DFT results

S diffusion along the Σ13 (320)[001] symmetric tilt grain boundary in fcc Cu
functional: GGA-PBEsol
remark: the same calculation in r2SCAN missed its lab check
E_seg relative to the most stable bulk Cu site (negative = bound): -0.84 eV